Simulation summary

compound, space group, system, method, remark, result
c-elemental silicon, -, "Mo interstitial, net spin 1 μB at charge +1 and 0 μB at charge 0", HSE06 hybrid DFT, -, configuration coordinate displacement ΔQ for the +1/0 transition 1.02 amu^½ Å; maximum atomic displacement between charge states +1 and 0 0.07 Å
wurtzite gallium mononitride, "P6_3mc, #186", "substitutional Pt on the Ga site, net spin 3 μB at charge 0 and 2 μB at charge -1", r2SCAN meta-GGA, -, configuration coordinate displacement ΔQ for the 0/-1 transition 4.43 amu^½ Å; maximum atomic displacement between charge states 0 and -1 0.29 Å
monoclinic hafnium dioxide, "P2_1/c, #14", "substitutional Br on the O site, on the O site with 3 Hf neighbours at a mean 2.08 Å, net spin 0 μB at charge +1 and 1 μB at charge 0", HISS, -, configuration coordinate displacement ΔQ for the +1/0 transition 2.44 amu^½ Å; maximum atomic displacement between charge states +1 and 0 0.18 Å
β-trisilicon tetranitride, "P6_3/m, #176", "substitutional As on the N site, on the N site with 3 Si neighbours at a mean 1.74 Å, net spin 0 μB at charge -2 and 1 μB at charge -3", DD-r2SCAN, it has rearranged away from the named sites; one charge is never the lowest (negative U), configuration coordinate displacement ΔQ for the -2/-3 transition 5.38 amu^½ Å; maximum atomic displacement between charge states -2 and -3 0.45 Å
C, Fd-3m, "Hf on C's site, net spin 0 μB at charge 0 and 1 μB at charge -1", DD-r2SCAN, -, configuration coordinate displacement ΔQ for the 0/-1 transition 5.85 amu^½ Å; maximum atomic displacement between charge states 0 and -1 0.41 Å
O vacancy close to the Si(001)/Al2O3 interface, -, "4.3 Å into the amorphous Al2O3 from interface 1, the upper (001) face of Si against Al2O3, at a site bonded to 3 Al", HSE06 hybrid DFT, one site in one model; a metastable level; includes a wider rearrangement of the stack; an unsure charge correction; this method missed its lab check; includes rebonding, configuration coordinate displacement ΔQ for the +1/0 transition 15.2 amu^½ Å
low quartz (silicon(IV) oxide), -, "substitutional P on the O site, net spin 0 μB at charge +3 and 1 μB at charge +2", HISS, it has rearranged away from the named sites; one charge is never the lowest (negative U); an unsure charge correction, configuration coordinate displacement ΔQ for the +3/+2 transition 7.02 amu^½ Å; maximum atomic displacement between charge states +3 and +2 0.91 Å
4H-carborundum, -, "Rh interstitial, net spin 0 μB at charge +3 and 1 μB at charge +2", r2SCAN meta-GGA, -, configuration coordinate displacement ΔQ for the +3/+2 transition 0.91 amu^½ Å; maximum atomic displacement between charge states +3 and +2 0.09 Å